Simulation summary

* ferroelectric Pca2_1 Hf₀.₅Zr₀.₅O₂(111) film sandwiched between Ru(0001) electrodes under short-circuit conditions, 6 cation planes thick, ordered alloy, hcp Ru strained to fit the film, abrupt single-domain model, polarization counted from cubic fluorite, with Sc in place of all the outermost cations and 1/2 O removed for each outermost cation at its top interface, polarized toward the top interface: LDA on r2SCAN+rVV10 geometries (remark: not checked against measurements) Δ(E_CBM − EF) at the top interface relative to the stoichiometric termination 0.10 eV
* ferroelectric Pca2_1 HfO₂(001) film sandwiched between W(110) electrodes under short-circuit conditions, 8 cation planes thick, bcc W strained to fit the film, abrupt single-domain model, polarization counted from cubic fluorite, with 1/2 O added for each outermost cation at its top interface, polarized toward the top interface: LDA on r2SCAN+rVV10 geometries (remark: not checked against measurements) Δ(E_CBM − EF) at the top interface relative to the stoichiometric termination -0.18 eV
* MFM capacitor at V = 0 (film: Pca21 Hf₀.₅Zr₀.₅O₂ (001), both electrodes: TiN (111) with Ti termination), 8 cation planes thick, ordered alloy, rock-salt TiN strained to the film, abrupt single-domain model, polarization relative to cubic fluorite, 1/2 O removed per outermost cation at the top interface, polarized toward the top interface: LDA on r2SCAN+rVV10 geometries (remark: not checked against measurements; the film became distorted at an interface; the reference film became distorted at an interface) Δ(E_CBM − EF) at the top interface relative to the stoichiometric termination 0.03 eV
* a shorted capacitor of polar (Pca21) Hf0.5Zr0.5O2 (111) between Ir(111) electrodes, 6 cation planes thick, ordered alloy, fcc Ir strained to fit the film, abrupt single-domain model, polarization counted from cubic fluorite, with 1/2 O added and 1/2 H added for each outermost cation at its top interface, polarized toward the top interface: PBEsol on r2SCAN+rVV10 geometries (remark: not checked against measurements) Δ(E_CBM − EF) at the top interface relative to the stoichiometric termination 0.58 eV